DFT results

1. HfMn2Ag3 [P4/mmm]: GGA-PBEsol total magnetic moment per atom 0.00 Bohr magnetons per atom
2. FeRh4In5 [P4/mmm]: LDA (VWN) (remark: doubtful) total magnetic moment per atom 0.19 Bohr magnetons per atom
3. Nb₂Fe₃Ni [#166], spins 120° order: WC total magnetic moment per atom 0.00 Bohr magnetons per atom
4. USb₂ [#62]: LDA total magnetic moment per atom 0.70 Bohr magnetons per atom